DFT (PBEsol) run on SrIrZn2 in R3m, -4.5% biaxial strain in the (0001) plane, other dimensions held finished: lowest optical phonon frequency at Γ (imaginary shown as negative) = 39.91 cm^-1
MACE-MPA-0 (machine-learned potential) run on Mg2PtGaO6 (magnesium platinum gallium oxide) in R3 finished: E_f = -1.81 eV per atom